Formula	Symmetry	Case	Method	Density of states within about 0.4 eV of the Fermi level [states/eV per atom]
SrPt$_{5}$	P6/mmm	-	HSE06 hybrid DFT	0.515
ordered PtSe$_{1.2}$Te$_{0.8}$	P-3m1	As$_{\mathrm{Te}}$ (site 2 of 2), 1 in 12	HSE06+D3(BJ)	0.244
Y5Co2Cu	Fmmm	neutral Cu vacancy, 32-atom cell	DFT-LDA	1.184
B2 PdAl	Pm-3m	Hf substituting for Pd, 1 in 16	MS-PBEl	0.423